{"formula": "(001) slab in vacuum with 6 cation layers cleaved from bulk θ-Al2O3 (space group C2/m)", "case": "hkl for a 11.8 × 2.9 × 5.6 Å cell, ε_biax = -2%, bare", "xc": "r2SCAN+rVV10", "remark": "not checked against measurements", "σxx of the identically strained bulk (x ∥ 2.85 Å in-plane lattice vector, tensile > 0) [GPa]": -10.75, "in-plane normal stress of the equally strained bulk transverse to the 2.85 Å lattice vector (positive in tension) [GPa]": -6.15, "magnitude of σxy in the identically strained bulk (x along the 2.85 Å cell edge, y in-plane) [GPa]": 0.00, "surface stress along the 2.85 Å cell edge (tensile positive) [N/m]": 8.14, "surface stress in the in-plane direction orthogonal to the 2.85 Å edge of the surface cell (positive values tensile) [N/m]": 13.66, "magnitude of the surface shear stress along the 2.85 Å cell edge [N/m]": 0.00}